Computed values

## ZnAl2O4 spinel [Fd-3m], neutral H interstitial, 28-atom cell, from the pure elements
PBE+D3 results
remark: doubtful: it includes the strain energy of another functional's geometry
E_form: 2.90 eV

## Ga₂NAs [P4̄m2, #115], neutral vacant nitrogen site (Va_N), 32-atom supercell, referenced to the pure elements
PBEsol results
E_form: 1.18 eV